{"formula": "ZrOSe", "sg": "P4/nmm", "case": "(100) surface, 9.1 Å film", "xc": "HSE06@PBE", "E_vac − E_CBM [eV]": 3.7}
{"formula": "RbF", "sg": "Fm-3m", "case": "(001) surface, 16.4 Å film", "xc": "RPBE", "E_vac − E_CBM [eV]": 0.8}
{"formula": "rhombohedral CrCl3", "sg": "R-3", "case": "sheet, 2 layers", "xc": "DFT (LDA)", "E_vac − E_CBM [eV]": 4.9}
{"formula": "Rb2CaH4", "sg": "I4/mmm", "case": "(001) surface, t_film = 14.6 Å", "xc": "DFT (PBEsol)", "E_vac − E_CBM [eV]": 1.0}
{"formula": "Hg2ZnSeTe2", "sg": "I-4m2", "case": "(100) surface, 4.5 Å film", "xc": "DFT (PBE)", "E_vac − E_CBM [eV]": 4.1}
{"formula": "SnBiSbTe4", "sg": "R3m", "case": "sheet, 1 layer", "xc": "hybrid DFT (HSE06)", "remark": "doubtful", "E_vac − E_CBM [eV]": 4.3}
{"formula": "GeSi2N4", "sg": "P21/m", "case": "(010) surface, 6.0 Å film", "xc": "DFT (PBEsol)", "E_vac − E_CBM [eV]": 4.6}
{"formula": "ZnSiN2", "sg": "R3m", "case": "(11-20) surface, 4.6 Å film", "xc": "PBEsol+D3(BJ)", "E_vac − E_CBM [eV]": 4.6}